{"formula": "beta′-Mg₉Si₅", "xc": "MS-PBEl", "remark": "doubtful: it includes the strain energy of another functional's geometry", "formation energy [eV per atom]": -0.10}
{"formula": "Sc₂BiSbTe₆", "sg": "No. 8", "case": "nanosheet, 1 monolayer", "xc": "LDA", "remark": "doubtful: it includes the strain energy of another functional's geometry", "formation energy [eV per atom]": -0.63}
{"formula": "La₃Al₂Ga₂", "sg": "No. 71", "xc": "SG4", "formation energy [eV per atom]": -0.51}
{"formula": "MgCu2SiSe3Te", "sg": "Cm", "xc": "r²SCAN+SOC", "formation energy [eV per atom]": -0.55}
{"formula": "Rh₃Sn", "sg": "No. 194", "xc": "PBEsol", "formation energy [eV per atom]": -0.27}
{"formula": "In2S3", "sg": "I41/amd", "xc": "LDA", "remark": "doubtful: it includes the strain energy of another functional's geometry", "formation energy [eV per atom]": -0.70, "observed": "formation enthalpy = -355.6 kJ/mol, or -0.7371 eV/atom (298 K)"}
{"formula": "Au₂CuAgIn₄Te₈", "sg": "No. 38", "xc": "PET-OMAD-S+D3(BJ) (machine-learned potential)", "formation energy [eV per atom]": -0.07}
{"formula": "Sn₂PtSe₆", "sg": "No. 148", "xc": "HSE06", "remark": "doubtful: it includes the strain energy of another functional's geometry", "formation energy [eV per atom]": -0.45}
{"formula": "Y₂ScN₃", "sg": "No. 164", "xc": "HSE06", "formation energy [eV per atom]": -1.87}
{"formula": "Hf₂VSnSe₈", "sg": "No. 10", "case": "nanosheet, 1 monolayer", "xc": "rVV10", "remark": "not the ground state", "formation energy [eV per atom]": -0.71}
{"formula": "ordered Mg₀.₂₅Zn₀.₇₅Se₀.₇₅Te₀.₂₅", "sg": "No. 160", "xc": "r²SCAN+D3(BJ)-ATM+SOC", "remark": "doubtful: it includes the strain energy of another functional's geometry", "formation energy [eV per atom]": -0.88}
{"formula": "InGaAl₂BSb₅", "sg": "No. 8", "xc": "r2SCAN", "formation energy [eV per atom]": -0.04}
{"formula": "Sc4Pd4SnPb", "sg": "P4/m", "xc": "r2SCAN", "formation energy [eV per atom]": -0.88}
{"formula": "ordered GaSe₀.₁₂₅S₀.₈₇₅", "sg": "No. 8", "xc": "vdW-DF2", "remark": "doubtful: it includes the strain energy of another functional's geometry", "formation energy [eV per atom]": -0.69}
{"formula": "Zr₂Nb₂BiSb", "sg": "No. 63", "xc": "HSE06", "formation energy [eV per atom]": -0.51}
{"formula": "ordered Zr₀.₅Ti₀.₅Te₃", "sg": "No. 2", "xc": "LDA", "remark": "doubtful: it includes the strain energy of another functional's geometry", "formation energy [eV per atom]": -0.62}